formula & case & method & remark & theoretical change in Eg with doping (host-like valence edge to host-like conduction edge) [eV] \\
\hline
heavily doped CdTe (F-43m) with 6.25% substitution of Te by As ([As] = 9.0×10²⁰ cm⁻³) & neutral dopants in a periodic supercell, lattice constants fixed at the undoped r2SCAN+rVV10 values, without SOC & LAK on r2SCAN geometries & the same calculation in HSE06 missed its lab check & -0.097 \\